1. chalcopyrite zinc tin diarsenide, (001) plane strained biaxially by -0.75%: HSEsol calculated band gap E_g 0.61 eV; vs measured: unstrained ZnSnAs2 (I-42d): band gap 0.7 eV